Computed values

crystal, symmetry, system, method, electron effective mass m* [m0]
ordered Sc0.5In0.5N, C2/m, "biaxial ε_∥ = -2.25%, (001) plane", DFT-PBEsol, 0.41